B20 manganese monosilicide by r2SCAN+DMFT at 600 K with a fixed double counting -> κe (DMFT, 600 K) 8.02 W/m-K